First-principles data

| Compound | Space group | Case | Theory | Result |
|---|---|---|---|---|
| barium iridate | P63mc | (10-10) surface, 9.9 Å film | r2SCAN | mean nearest-neighbour distance 2.163 Å; z_max − z_min of the slab's atomic positions 8.130 Å; minimum distance between any two atoms 2.003 Å |
| Cu3ZnAl2 | Imma | (001) surface, 12.5 Å film | r2SCAN | mean nearest-neighbour distance 2.529 Å; z_max − z_min of the slab's atomic positions 10.60 Å; minimum distance between any two atoms 2.515 Å |
| Hf4AuSnN2 | P-6m2 | (11-20) surface, 6.5 Å film | r2SCAN | mean nearest-neighbour distance 2.302 Å; z_max − z_min of the slab's atomic positions 5.670 Å; minimum distance between any two atoms 2.066 Å |
| Ta2Al3 | - | slab model of the (100) surface, about 9 Å thick, with Cu for the outermost Al | PBEsol | mean nearest-neighbour distance 2.593 Å; thickness t measured between outermost atomic centres 7.790 Å; substituent–host nearest-neighbor distance in the film 2.406 Å |